CsBa2Pu2O6F in No. 63 was studied in r2SCAN+rVV10, where its shear modulus equals 40 GPa and its Young's modulus equals 105 GPa.
Within r2SCAN, Y3Rh8Ga3 in Pm-3m is found to have a shear modulus of 48.8 GPa and a Young's modulus of 130 GPa.
Ba4Sc2Nb10O17F2 in I4/mmm was studied in r2SCAN, where its shear modulus equals 86 GPa and its Young's modulus equals 219 GPa.
Within r2SCAN+rVV10, NaTa4Ni20Cu4Te4 in No. 123 is found to have a shear modulus of 30 GPa and a Young's modulus of 80 GPa.
Within r2SCAN+rVV10, CsGa3Te4 in No. 65 is found to have a shear modulus of 13 GPa and a Young's modulus of 33 GPa.
Zr32BC24N7 in No. 123 was studied in r2SCAN, where its shear modulus equals 180 GPa and its Young's modulus equals 431 GPa.
Within r2SCAN, ScNiCu2 in No. 59 is found to have a shear modulus of 50 GPa and a Young's modulus of 134 GPa.
Within r2SCAN, L10 TiGa in P4/mmm is found to have a shear modulus of 81 GPa and a Young's modulus of 201 GPa.
IrAl in No. 198 was studied in r2SCAN, where its shear modulus equals 108 GPa and its Young's modulus equals 280 GPa.
LiPrSiO4 in No. 82 was studied in r2SCAN, where its shear modulus equals 59 GPa and its Young's modulus equals 153 GPa.
Within r2SCAN, silica in No. 229 is found to have a shear modulus of 18 GPa and a Young's modulus of 51 GPa. In experiments on SiO2 (amorphous), the shear modulus is 30 GPa (quartz fiber). In experiments on SiO2 (amorphous, fused silica), the Young's modulus is 72 GPa (298 K).
Within r2SCAN, KMo2O5 in No. 12 is found to have a shear modulus of 61 GPa and a Young's modulus of 155 GPa.